Calculations on H2 adsorbed on amorphous Si3N4 with 4.3 NH2 and 4.3 NH per nm², carrying the product of Ru(dmbd)(CO)3 → Ru(dmbd)(CO)2* + CO (in-plane cell area 1.16 nm²) with rev-vdW-DF2//r2SCAN+rVV10 (remark: not checked against measurements; one patch of a glass that a learned potential made; the slab has a lower form) yield a molecular adsorption energy (negative if bound) of -0.08 eV.
With rev-vdW-DF2, we obtain for CC(CF3)O adsorbed on Ru(0001) a net Bader charge on the adsorbate of -1.06 e, a work function change on adsorption (one adsorbate per 1.02 nm²) of 0.51 eV and a highest harmonic wavenumber of the adsorbate of 1250 cm-1.
Calculations on a C atom (bonded to 2 H, O and C; C-O 1.41 Å, C-C 1.51 Å; one of 3 alike) of intact adsorbed Si(OEt)4 on bare amorphous InGaZnO4 (coverage 0.86 per nm²) with PBEsol ΔSCF on r2SCAN+rVV10 geometries (remark: not checked against measurements; one small patch, and a learned potential made the glass; at best metastable, as a reacted form is lower) yield a core-level C 1s binding-energy shift (relative to C bonded to 2 H, O and C in gaseous Si(OEt)4) of -0.13 eV.
With r2SCAN-D4//ωB97X-D3(BJ), we obtain for the gas-phase dissociative ionization e⁻ + Sn(allyl)Me3 → Sn(allyl)Me2⁺ + CH3 + 2 e⁻ (remark: not checked against measurements) a thermochemical threshold energy at 0 K of 8.79 eV.
Calculations on Os on Si's site in α-quartz SiO2 (P3221) (charge +1, spin 1/2, about C2 symmetry, nucleus: O with 1 Si at 1.67 Å and 1 Os at 1.83 Å, 1.83 Å from the atom with the most spin, mean of 2 alike) with hybrid DFT (HSE06) yield an isotropic ¹⁷O hyperfine coupling a of -7.99 MHz, an axial ¹⁷O hyperfine coupling b (A∥ = a + 2b) of -17.8 MHz, a quadrupole coupling eQVzz/h of ¹⁷O of -6.69 MHz, a field-gradient asymmetry η of 0.18, a net spin on the atom (in its Voronoi cell) of 0.089 electrons and a net s spin on the atom (in its PAW sphere) of 0.001 electrons.
With r2SCAN + T-matrix, we obtain for Sb on C's site in 3C-SiC (F-43m) (charge +1) (remark: not checked against measurements; the defect's scattering is probably a little low; a weak resonance can come from the cell's size) a resonant phonon-scattering frequency of 4.1 THz.
With hybrid DFT (HSE06), we obtain for Ge-doped monoclinic ZrO2 (P21/c) with 6.25% of cation sites doped and uncompensated O vacancies on 3.12% of O sites (fully relaxed, single Zr30Ge2O62 SQS) (remark: not checked against measurements) a computed band gap (counting any defect levels) of 3.27 eV.
Calculations on the reactant complex (RC) of the oxidative addition PtCl2(CO)(g) + HI(g) → PtHCl2I(CO)(g) (calculated as a singlet) with PBE0-D3(BJ)//ωB97X-D3(BJ) (remark: not checked against measurements) yield an enthalpy at 298 K relative to the separated reactants of -97.3 kJ/mol.
Calculations on the third transition state in the aqueous cleavage of the Si-O bond of Si(OSiH3)2(NH2)-OSiH3 (a cluster model of silicon oxynitride) by HF (3 further explicit waters, etchant at 1 mol/L, associative path; at this point: 3 H transfers) with ωB97M-V/SMD//B3LYP-D4 yield a Si-O Wiberg bond order (bond to the leaving group) of 0.55, an intrinsic atomic orbital charge on the central Si of 1.82 e and an intrinsic atomic orbital charge on the leaving O of -1.02 e.
With scalar-relativistic r2SCAN, we obtain for a free pair of neutral selenium and niobium atoms (lowest-energy spin-unrestricted solution found) a net number of unpaired spins (1.3 Å apart) of 3, a net number of unpaired spins (1.4 Å apart) of 3, a net number of unpaired spins (1.5 Å apart) of 3, a net number of unpaired spins (1.6 Å apart) of 3, a net number of unpaired spins (1.8 Å apart) of 3 and a net number of unpaired spins (2 Å apart) of 3.
Calculations on one Ag atom on free-standing pristine monolayer GaS (at the transition state for passing through) with r2SCAN+rVV10 yield a distance from the sheet's mid-plane of 1.66 Å, a Bader charge of Ag of 0.24 e, a Hirshfeld moment of Ag of 0.06 μB, a net spin moment of 1 μB, a shortest Ag-S distance of 2.33 Å and a shortest Ag-Ga distance of 2.41 Å.
With r2SCAN ΔSCF on r2SCAN+rVV10 geometries, we obtain for a C atom (bonded to 3 H and Al; one of 2 alike) of intact adsorbed AlHMe2 on Si(100)(2×1) with 0.5 ML OH and 0.5 ML H paired on each dimer, with OH confined to one side of the row (surface coverage 0.85 nm⁻²) (remark: not checked against measurements) a core-level C 1s binding-energy shift (relative to C bonded to 3 H and Al in gaseous AlHMe2) of -2.33 eV, an initial-state part of the C 1s shift (relative to C bonded to 3 H and Al in gaseous AlHMe2) of -0.86 eV and a final-state (screening) part of the C 1s shift (relative to C bonded to 3 H and Al in gaseous AlHMe2) of -1.47 eV.
Calculations on the reaction Si-H + HBr → Si-Br + H2 of one molecule with one Si-H bond in amorphous SiCN:H dielectric whose H atomic fraction is 39% (represented by Si36N22C28H54) (at one 1.49 Å bond picked as typical, with the attacked Si bonded to 2 H and 2 C, and the leaving H to 1 Si, in the product) with r2SCAN+rVV10 (remark: the glass is a bond-switching model) yield a distance from the attacked Si to the molecule's Br of 2.27 Å.
With PBEsol on r2SCAN+rVV10 geometries, we obtain for perovskite SrTiO3:La,Ga (4 La_Sr + 4 Ga_Ti per 8 f.u.) (SG P1, 1 SQS cell, unstressed, pc axes a ≤ b ≤ c) (remark: not checked against measurements) a mean Born effective charge of Ti along a of 6.20 e, a mean Born effective charge of Ti along b of 6.09 e, a mean Born effective charge of Ti along c of 6.18 e, a mean Born effective charge of Ga along a of 3.70 e, a mean Born effective charge of Ga along b of 3.70 e and a mean Born effective charge of Ga along c of 3.72 e.
Calculations on the iron-vacancy pair (FeGa–VN) in wurtzite gallium(III) nitride (#186) (charge +1, spin 5/2, about Cs symmetry, nucleus: Fe with 3 N at 1.93 to 1.94 Å, part of the defect and with the most spin) with PBEsol on HSE06 geometries yield a net spin on the atom (in its Voronoi cell) of 3.744 electrons.
Calculations on the gas-phase dissociative electron attachment e⁻ + 1,4-C6H4(NH2)2 → C6H6N⁻ (SMILES Nc1cc[c]cc1) + NH2 (parent molecule: 1,4-diaminobenzene) with CCSD(T)//ωB97X-D3(BJ) (remark: not checked against measurements) yield a thermochemical threshold energy at 0 K of 3.31 eV.